DFT results

We ran HSE06@PBE on 1T-HfS2 (P-3m1) (-3.6% biaxial strain in the (0001) plane, other dimensions held) and found that its calculated minimum direct band gap is 2.356 eV.
We ran PET-OMat-S (machine-learned potential) on Nb1 W1 (Pm-3m) and found that its bulk modulus is 227 GPa.
We ran SevenNet-0 (machine-learned potential) on Ge2 Hf1 O8 Si1 (Pmmm) (+0.5% uniaxial strain parallel to [001]) and found that its average volume per atom is 10 A^3/atom.
We ran r2SCAN meta-GGA on ordered Mg0.5Cd0.5S (R-3m) (at p = 8 GPa) and found that its calculated minimum direct band gap is 2.238 eV.
When Co3NiSi4 (R3) (-3% biaxial strain in the (0001) plane, other dimensions held) is calculated with WC, the DOS within ~0.2 eV of E_F is 0.380 states/eV per atom.
We ran DFT (PBE) on Cu1 Li1 O6 Ru2 (R32) and found that its ΔH_f is -1.0 eV/atom.
When Hf1 N5 Ti2 Zr2 (C2/m) is calculated with DFT (PBE), the average volume per atom is 11 A^3/atom.
We ran DFT (PBEsol) on TiMoAgCu2 (I4mm) and found that its ΔH_f is 0.2 eV/atom.
When Br3 Cl3 La1 Y1 (P-6) (under biaxial strain of +1.5% in the (0001) plane) is calculated with DFT (PBE), the cell length a is 7.974 angstrom, the unit-cell parameter c is 4.146 angstrom, the ρ is 4.175 g/cc, the mean nearest-neighbour (NN) spacing is 2.925 angstrom, the min. La–1NN distance is 3.035 angstrom and the longest La bond length in the first coordination shell is 3.175 angstrom.
When SnSi2O6 (C222) (+1.2% uniaxial strain along [010]) is calculated with rigid-ion Morse (force field), the average volume per atom is 17 A^3/atom.
We ran GW (G0W0@PBE) on B3 MgO and found that its calculated minimum direct band gap is 5.562 eV. Experimentally, MgO (rock salt, Fm-3m) has a band gap of 7.7 eV.
When Ge2 Ta1 Zr1 (Pmm2) (at p = 5 GPa) is calculated with DFT-LDA, the DOS within ~0.2 eV of E_F is 0.477 states/eV per atom.